First-principles data

Formula, Space group, Case, Theory, Remark, CBM effective mass [m₀], observed
Al2PAs, R3m, "+3% uniaxial strain along [0001], other dimensions held", PBE+D3(BJ), -, 0.33, -
Ca5Cl2Br8, P4/n, -, r2SCAN+rVV10, -, 1.01, -
beta-Si3N4, -, sheared by +0.75% between the [11-20] and [1-100] axes, GFN1-xTB (tight binding), -, 1.26, "Si3N4 (amorphous): electron mass = 0.5 m_e (film, approximate value)"
LaBiAl2O6, R32, -, r2SCAN, -, 0.34, -
TiO2, Fm-3m, in the HfO2 lattice, r2SCAN+SOC, -, 1.06, "unstrained TiO2 (anatase, I41/amd): electron mass = 1 m_e (smallest effective mass, slightly oxygen-deficient)"
WMoSe4, P-3m1, at 6 GPa, TPSS, -, 0.44, -
InGaAl2Se6, Pm, sheared by +4.5% between the [001] and [010] axes, GLLB-SC, -, 0.31, -
CdZnTi2O6, R3, (0001)-plane biaxial strain: +1%, PBEsol, doubtful, 2.92, -